Computed values

[RPA@PBEsol//r2SCAN+rVV10] H-terminated 4H-SiC(000-1) (one H per top C atom) after adsorption of 3.1 HF per nm², reaction HF(g) → HF(surface, split or whole), lateral cell area of 0.98 nm² (remark: r2SCAN+rVV10 missed its lab check on metals; a rebuilt layer, which a real surface needn't reach; on the hexagonally stacked one of this polytype's two terraces): average reaction energy from zero to this coverage = -1.17 eV
[r2SCAN+rVV10] Ge(111), with one H on each top Ge atom, after replacing 2.4 H per nm² by F, reaction H(surface) + 1/2 F2(g) → F(surface) + 1/2 H2(g), 1.25 nm² cell (remark: this method missed its lab check on metals): average reaction energy from zero to this coverage = -3.21 eV
[HSE06//r2SCAN+rVV10] initially bare GaN(10-10), after replacing 3.0 N per nm² by 3 F each, reaction N(surface) + 3 HF(g) → 3 F(surface) + NH3(g), 0.99 nm² cell (remark: not checked against measurements): average reaction energy from zero to this coverage = -3.33 eV, mean ΔE_rxn from 2.0 nm⁻² up to this coverage = -2.79 eV